[rev-vdW-DF2] trigonal S3TeW2 [No. 156], neutral W_Te, calculated in a cell of 24 atoms: mean outward NN displacement Δr around the defect = -0.098 Å, max. displacement of host atoms = 0.137 Å
[PBE+D3(BJ)] Sb4S3Te3 [Cm]: lattice parameter a = 19.41 Å, b-axis lattice constant = 4.078 Å, c-axis length = 7.039 Å, D_calc = 5.805 g/cm^3, mean nearest-neighbour distance = 2.780 Å, ∠(a, c) of the conventional cell = 97.27 °
[WC] orthorhombic PtSn4 intermetallic [No. 68], (0 0 1) surface, t_film = 9.8 Å (remark: doubtful: it includes the strain energy of another functional's geometry): surface energy = 0.9 J m⁻²
[PBE+D3(BJ)] HgCdZn2S4 [P3m1], Cu substituting for Zn (site 2 of 2), 1 in 8 (remark: doubtful: it includes the strain energy of another functional's geometry): ΔE_sub = 1.7 eV
[DFT-r2SCAN] face-centered cubic Ir, neutral H_i, calculated in a cell of 36 atoms: max. displacement of host atoms = 0.044 Å
[DFT-PBE] ZrLiSiAs [P4/nmm], (100) surface, 3.6 Å film: vacuum work function = 4.4 eV
[DFT-PBE] NbW2MoSi8 [Cmmm], (010) surface, 7.9 Å film: mean density of states in a window of roughly ±0.2 eV centred on EF = 0.513 states/eV per atom
[r²SCAN+D3(BJ)] monoclinic BiSbSeTe2 [No. 6] (remark: doubtful: it includes the strain energy of another functional's geometry): enthalpy of formation = -0.2 eV/atom